Simulation summary

crystal, symmetry, system, functional, remark, result
TiO2-II, Pbcn, -1.2% uniaxial strain along [010], PBEsol, -, ΔE vs. the undeformed cell 0.987 meV/atom; uniaxial stress σ (positive in tension) -2.606 GPa
B4P3Sb, #156, "uniaxially strained by +1% along [1-100], zero transverse strain", GFN1-xTB (tight binding), without LO-TO splitting, highest optical phonon frequency at Γ 774 cm⁻¹
CdSb4Si2Zn, #82, -, PBEsol, -, θ_D from the mean sound velocity 249.2 K
AsB3InSb3, #156, -, r2SCAN, -, ρ 5.812 g/cm^3; ⟨d_NN⟩ 2.274 Å; unit-cell parameter a 3.501 Å; cell length c 15.81 Å; mean B-site bond distance (CN = 4) 2.192 Å
Cu5Ta, #123, -, PET-MAD-S 1.6 (machine-learned potential), doubtful: it relaxed to a cell whose proportions differ from the given one's by over 8%, formation energy 0.07 eV atom⁻¹
PbS4Si, #82, -, DSH, -, calculated band-gap energy 2.28 eV
TaB4, P63/mmc, -, HSE06, -, calculated band-gap energy 0.00 eV
EuCuCoP2, I-4m2, -, MACE-MPA-0 (machine-learned potential), -, formation energy -0.73 eV atom⁻¹